DFT results

- CHCHCHC* dissociation to CCHCHC* + H* at the (0001) surface of cobalt: r2SCAN+rVV10//rev-vdW-DF2 (remark: not checked against measurements; its magnetic state may differ from rev-vdW-DF2's) reaction energy at infinite separation of the adsorbed species 0.06 eV
- reaction Ta(CH3OH)N* → TaN* + CH3OH* on N-terminated ε-TaN(10-11): r2SCAN+rVV10//rev-vdW-DF2 (remark: this method puts whole depositions too far uphill) reaction energy at infinite separation of the adsorbed species -0.08 eV
- the reaction CH2NH2* → CH2NH* + H* on Mo(321): RPBE//rev-vdW-DF2 (remark: not checked against measurements) reaction energy at infinite separation of the adsorbed species -0.56 eV
- decomposition of surface-bound N<sub>2</sub>H<sub>4</sub> to 2 surface-bound NH<sub>2</sub> fragments on the Ni(111) facet: r2SCAN+rVV10//rev-vdW-DF2 (remark: not checked against measurements) reaction energy at infinite separation of the adsorbed species -1.59 eV
- amorphous Si3N4 with 4.3 NH2 and 4.3 NH per nm², reaction N-H* + Ru(EtCp)2 → N-Ru(EtCp)* + EtCpH (Ru(EtCp)2 = bis(ethylcyclopentadienyl)ruthenium) at a full inhibitor layer of acetic acid (bound by AcOH + NH2* → C2H3O2* + NH3; 4.3 per nm²), less one molecule per cell,, 1.16 nm² cell: rev-vdW-DF2//r2SCAN+rVV10 (remark: not checked against measurements; its edge-sharing tetrahedra may be unusually reactive; one patch of a glass that a learned potential made; the slab has a lower form) energy change of reaction from isolated reactants to adsorbed products 1.39 eV
- reaction Ti(CH3)Cp2* → Ti(CH3)(Cp)* + (Cp)* on Si-terminated C54-TiSi2(111): RPBE//rev-vdW-DF2 (remark: this method puts whole depositions too far uphill; the surface itself rearranges) reaction energy at infinite separation of the adsorbed species 0.46 eV
- SiICH<sub>3</sub>(ads) → CH<sub>3</sub>(ads) + SiI(ads) on Mo<sub>3</sub>Si(110) with Si termination: r2SCAN+rVV10//rev-vdW-DF2 (remark: not checked against measurements) reaction energy at infinite separation of the adsorbed species 0.33 eV
- 2×1-reconstructed clean Si(001), reaction SiCl2(g) → SiCl2* (addition to dangling bonds; the Si atom bridges the two sites) at neighbouring atoms of two dimers in one row (bare Si and bare Si), 2.36 nm² cell: RPBE//r2SCAN+rVV10 (remark: not checked against measurements; a state with two lone dangling bonds may have a lower, spin-polarized form) reaction energy relative to the separated reactants -1.63 eV
- CH<sub>3</sub>CHCHC* dissociation to CH<sub>2</sub>CHCHC* + H* at the (211) surface of iridium: RPBE//rev-vdW-DF2 (remark: not checked against measurements) reaction energy at infinite separation of the adsorbed species -0.41 eV
- splitting of chemisorbed SiClCH3 into adsorbed SiCH3 and a chlorine adatom on Si-terminated NiSi2(111): optB88-vdW//rev-vdW-DF2 (remark: not checked against measurements) reaction energy at infinite separation of the adsorbed species -0.23 eV
- a-C:H with 36 at.% H (modeled as C<sub>96</sub>H<sub>54</sub>), reaction C=C + H2O → C(OH)-CH of one molecule with one C=C bond, at one 1.34 Å bond picked as typical, with the attacked C bonded to 1 H and 2 C, and the double bond's other C to 1 H and 2 C at angles of 119° and 121° to the bond: r2SCAN on r2SCAN+rVV10 geometries (remark: the same calculation in r2SCAN+rVV10 missed its lab check on reaction energies; the glass is a bond-switching model) energy change on reaction, starting from the free gas and the gas-free glass (negative when favoured) 0.55 eV
- amorphous Al<sub>2</sub>O<sub>3</sub> with 7.2 OH per 100 Å² of surface, reaction OH* + BuPO3H2 → O2P(OH)Bu* + H2O (BuPO3H2 = butylphosphonic acid), 1.11 nm² cell: ωB97M-V//r2SCAN+rVV10 (remark: not checked against measurements; one patch of a glass that a learned potential made; other bonds change too; the path is probably at a poor site; the slab has a lower form) energy change of reaction from isolated reactants to adsorbed products -1.60 eV, ΔE, separated reactants → separated products -0.52 eV, reaction energy for desorption of the gaseous product 1.08 eV
- (0001)-oriented Ru with a (2×2) superstructure of hcp-bound O (one O per four surface Ru atoms), reaction RuCp2 → Ru(C5H5)* + C5H5* (RuCp2 = bis(cyclopentadienyl)ruthenium), 1.01 nm² cell: r2SCAN+rVV10 (remark: not checked against measurements) reaction energy from the separated reactants to the adsorbed products, with the surface annealed -1.62 eV
- surface reaction SiH<sub>2</sub>I<sub>2</sub>_ad → SiH<sub>2</sub>I_ad + I_ad on Si-terminated MoSi<sub>2</sub>(112) (tetragonal phase) in the presence of 12.1 coadsorbed O per nm², 1.24 nm² cell: optB88-vdW//rev-vdW-DF2 (remark: not checked against measurements; the surface itself rearranges; the layer has a lower arrangement that the search missed; may include a further rebuilding of the surface) reaction energy at infinite separation of the adsorbed species -0.33 eV
- dried non-crystalline SiO<sub>2</sub> featuring exposed, strained Si sites and free OH groups at an areal density of 1.4 nm⁻², reaction Ru(tmm)(CO)3 → Ru(tmm)(CO)2* + CO (Ru(tmm)(CO)3 = tricarbonyl(trimethylenemethane)ruthenium) at a full inhibitor layer of aniline (bound by aniline → C6H6N* + H*; 1.4 per nm²), 1.45 nm² cell: ωB97M-V//r2SCAN+rVV10 (remark: not checked against measurements; one patch of a glass that a learned potential made; the slab has a lower form) energy change of reaction from isolated reactants to adsorbed products 0.35 eV, ΔE, separated reactants → separated products 0.53 eV
- reaction Ti(N(CH3)2)2Cl2* → Ti(CH3NCH2)(N(CH3)2)Cl2* + H* on N/Ti-terminated TiN(100): rev-vdW-DF2 (remark: this method puts whole depositions too far uphill) reaction energy at infinite separation of the adsorbed species 1.10 eV
- H-terminated Si(110) except at the reaction site, reaction Cl* + H* → HCl(g) (recombinative desorption) at two top atoms that surface each other across a trough (Ge-Cl and Ge-H), 1.25 nm² cell: RPBE//r2SCAN+rVV10 (remark: not checked against measurements) ΔE to the non-interacting products (reaction energy) 1.85 eV
- surface reaction CH<sub>3</sub>CHCH<sub>2</sub>_ads → CH<sub>2</sub>CHCH<sub>2</sub>_ads + H_ads on Rh(111) with 4.0 × 10¹⁴ cm⁻² of preadsorbed CH<sub>3</sub>C, 1.01 nm² cell: rev-vdW-DF2 (remark: not checked against measurements) reaction energy at infinite separation of the adsorbed species -0.47 eV
- clean W(110) surface, reaction [Cl]* + Hf(NMe2)4 → NMe2* + [Cl]Hf(NMe2)3 (Hf(NMe2)4 = tetrakis(dimethylamido)hafnium) at a full inhibitor layer of chlorotrimethylsilane (bound by SiMe3Cl → SiC3H9* + Cl*; 2.0 per nm²), 1.48 nm² cell: r2SCAN+rVV10 (remark: not checked against measurements) energy change of reaction from isolated reactants to adsorbed products -0.45 eV, ΔE, separated reactants → separated products 0.44 eV